DFT results

r2SCAN meta-GGA gives an O atom (bonded to 3 In and 1 Ga; 2.99 Å from the defect) at interstitial H (charge -1; as H on metal; nearest metals Ga at 1.6 Å, In at 2.3 Å, In at 2.9 Å, In at 3.5 Å and In at 3.6 Å) in a-InGaO (In:Ga = 2:1) (remark: such values missed their lab check; a learned potential made the glass; usually not the lowest form at this charge; includes a lasting rearrangement of the glass) a quadrupole coupling C_Q of ¹⁷O of -2.77 MHz and a field-gradient asymmetry η of 0.65.
r2SCAN meta-GGA gives an O atom (bonded to 3 Ga; 3.19 Å from the defect) at an O vacancy (charge 0; the missing O was bonded to 1 In, 2 Ga and 1 Zn; nearest metals Ga at 1.5 Å, Zn at 1.8 Å, In at 2.3 Å, Ga at 2.8 Å and Zn at 3.1 Å) in amorphous phase of In-Ga-Zn-O with 1:4:1 cation stoichiometry (remark: such values missed their lab check; a learned potential made the glass) a quadrupole coupling C_Q of ¹⁷O of 4.75 MHz and a field-gradient asymmetry η of 0.56.
HSE06 on r²SCAN geometries predicts that an O atom (bonded to 2 In and 2 Ga; 3.99 Å from the defect) at interstitial H (charge +1; as a hydroxyl; nearest metals Ga at 2.2 Å, In at 2.6 Å, In at 3.0 Å, Ga at 3.1 Å and In at 3.2 Å) in a-InGaO (In:Ga = 3:1) (remark: such values missed their lab check; a learned potential made the glass) has a quadrupole coupling C_Q of ¹⁷O of 2.69 MHz.
r2SCAN meta-GGA predicts that an O atom (bonded to 1 In and 2 Ga; 3.83 Å from the defect) at interstitial H (charge -1; as H on metal; nearest metals Ga at 1.8 Å, In at 2.0 Å, In at 2.7 Å, Ga at 3.2 Å and In at 3.4 Å) in a-InGaO (In:Ga = 1:2) (remark: such values missed their lab check; a learned potential made the glass; usually not the lowest form at this charge; the sign means little, as η is near 1) has a quadrupole coupling C_Q of ¹⁷O of 4.77 MHz and a field-gradient asymmetry η of 0.90.
LAK on r²SCAN geometries predicts that an O atom (bonded to 1 In and 3 Zn; 3.01 Å from the defect) at interstitial H (charge -1; as a hydroxyl; nearest metals Zn at 2.5 Å, In at 2.8 Å, Zn at 2.9 Å, Zn at 3.1 Å and In at 3.1 Å) in a-InZnO (In:Zn = 1:2) (remark: such values missed their lab check; a learned potential made the glass; it may ionize in a larger cell; metals trap two of the electrons, and in HSE06 such forms are almost never as stable as charge +1) has a quadrupole coupling C_Q of ¹⁷O of 2.68 MHz.
r2SCAN meta-GGA gives an O atom (bonded to 4 Zn; 3.83 Å from the defect) at an O vacancy holding one H (charge -1; as H on metal; the missing O was bonded to 3 Ga; nearest metals Ga at 1.5 Å, Ga at 1.9 Å, Ga at 2.0 Å, Zn at 2.5 Å and Zn at 3.4 Å) in a-GaZnO (Ga:Zn = 1:2) (remark: such values missed their lab check; a learned potential made the glass; it may ionize in a larger cell; metals trap two of the electrons, and in HSE06 such forms are almost never as stable as charge +1) a quadrupole coupling C_Q of ¹⁷O of -0.70 MHz and a field-gradient asymmetry η of 0.17.
LAK on r²SCAN geometries gives an O atom (bonded to 1 Ga and 3 Zn at 1.90 to 2.06 Å) in amorphous phase of In-Ga-Zn-O with 1:2:1 cation stoichiometry (sample 7, generated by quenching, no defect introduced) (remark: such values missed their lab check; a learned potential made the glass) a quadrupole coupling C_Q of ¹⁷O of 2.11 MHz.
LAK on r²SCAN geometries gives an O atom (bonded to 2 In, 1 Ga and 1 Zn at 1.91 to 2.26 Å) in amorphous In-Ga-Zn oxide (In:Ga:Zn = 2:3:1) (defect-free, quenched sample 5) (remark: such values missed their lab check; a learned potential made the glass) a quadrupole coupling C_Q of ¹⁷O of -2.43 MHz.
HSE06 on r²SCAN geometries gives an O atom (bonded to 4 Zn; 2.98 Å from the defect) at interstitial H (charge +1; as a hydroxyl; nearest metals Zn at 2.4 Å, Ga at 2.4 Å, Zn at 2.6 Å, In at 2.7 Å and Ga at 2.8 Å) in amorphous phase of In-Ga-Zn-O with 1:1:4 cation stoichiometry (remark: such values missed their lab check; a learned potential made the glass; includes a lasting rearrangement of the glass) a quadrupole coupling C_Q of ¹⁷O of 2.00 MHz.
LAK on r²SCAN geometries gives an O atom (bonded to 2 Ga and 1 Zn at 1.87 to 1.97 Å) in a-GaZnO (Ga:Zn = 1:1) (sample 5, generated by quenching, no defect introduced) (remark: such values missed their lab check; a learned potential made the glass) a quadrupole coupling C_Q of ¹⁷O of 4.91 MHz.
r2SCAN meta-GGA gives an O atom (bonded to 2 In and 1 Ga; 3.05 Å from the defect) at an O vacancy with one H 2.3 Å away (charge +1; as H on metal; the missing O was bonded to 1 In, 1 Ga and 1 Zn; the metals nearest to the vacant site are In at 2.1 Å, Zn at 2.4 Å, Ga at 3.3 Å, In at 3.5 Å and Zn at 3.7 Å) in InGaZnO4 in a low-density amorphous state at 5.24 g/cm³ (remark: such values missed their lab check; a learned potential made the glass; includes a lasting rearrangement of the glass) a quadrupole coupling C_Q of ¹⁷O of 5.33 MHz and a field-gradient asymmetry η of 0.36.
LAK on r²SCAN geometries gives an O atom (bonded to 1 Ga and 3 Zn at 1.91 to 2.04 Å) in a-GaZnO (Ga:Zn = 1:5) (sample 4, generated by quenching, no defect introduced) (remark: such values missed their lab check; a learned potential made the glass) a quadrupole coupling C_Q of ¹⁷O of 1.37 MHz.
LAK on r²SCAN geometries predicts that an O atom (bonded to 4 In; 3.66 Å from the defect) at interstitial H (charge -1; as H on metal; nearest metals In at 1.8 Å, In at 2.2 Å, In at 2.8 Å, In at 3.0 Å and In at 3.3 Å) in a-InZnO (In:Zn = 5:1) (remark: such values missed their lab check; a learned potential made the glass; the structure isn't a minimum in HSE06; usually not the lowest form at this charge) has a quadrupole coupling C_Q of ¹⁷O of 3.21 MHz.
r2SCAN meta-GGA gives an O atom (of a hydroxyl; neighbours Zn at 2.14 Å (which has 4 O), In at 2.24 Å (6 O), In at 2.38 Å (6 O); H at 0.988 Å; 0.99 Å from the defect) at interstitial H (charge -1; as a hydroxyl; nearest metals In at 2.6 Å, In at 2.6 Å, In at 2.8 Å, In at 2.9 Å and Zn at 2.9 Å) in amorphous phase of In-Ga-Zn-O with 10:1:1 cation stoichiometry (remark: such values missed their lab check; a learned potential made the glass; metals trap two of the electrons, and in HSE06 such forms are almost never as stable as charge +1; includes a lasting rearrangement of the glass) a quadrupole coupling C_Q of ¹⁷O of -5.42 MHz and a field-gradient asymmetry η of 0.27.
HSE06 on r²SCAN geometries predicts that an O atom (bonded to 1 In and 2 Ga; 3.99 Å from the defect) at an O vacancy holding two H (charge +2; as one H on metal and a hydroxyl; the missing O was bonded to 1 In and 2 Ga; nearest metals Ga at 1.8 Å, Ga at 1.9 Å, In at 2.5 Å, Ga at 3.2 Å and Ga at 3.6 Å) in amorphous In-Ga oxide (In:Ga = 1:5) (remark: such values missed their lab check; a learned potential made the glass) has a quadrupole coupling C_Q of ¹⁷O of 5.45 MHz.
r2SCAN meta-GGA gives an O atom (bonded to 1 In, 1 Ga and 1 Zn; 2.35 Å from the defect) at interstitial H (charge +1; as a hydroxyl; nearest metals Ga at 2.5 Å, Ga at 2.5 Å, Ga at 3.3 Å, Zn at 3.4 Å and Ga at 3.5 Å) in amorphous phase of In-Ga-Zn-O with 1:3:2 cation stoichiometry (remark: such values missed their lab check; a learned potential made the glass) a quadrupole coupling C_Q of ¹⁷O of 4.53 MHz and a field-gradient asymmetry η of 0.25.